DFT results

compound; system; theory; remark; NQCC C_Q for ¹⁷O [MHz]
amorphous InGaZnO4; "O atom (bonded to 1 In and 3 Ga; 3.16 Å from the defect) at an O vacancy (charge 0; the missing O was bonded to 2 In, 1 Ga and 1 Zn; nearest metals In at 1.8 Å, Zn at 1.9 Å, Ga at 2.2 Å, In at 2.7 Å and Zn at 3.2 Å)"; HSE06 on r2SCAN geometries; "such values missed their lab check; a learned potential made the glass"; -2.99